Computed values

crystal; space group; theory; E_form [eV atom⁻¹]
VTi₂ScC₄; R3̄m; r²SCAN; -0.73
AcGeTe₆; Cm; r²SCAN+D4; -0.55
BiLi₂Se₂Br; P3̄m1; r²SCAN; -1.12
BeLuF₅; P4/n; r²SCAN; -3.97
RhScP; Pnma; r²SCAN+rVV10; -1.41
PdBr₂F; C2; r²SCAN+rVV10; -0.67
Ag₂Th; P6/mmm; PBEsol; -0.18
TiRa₂O₄; P2₁/c; r²SCAN; -3.19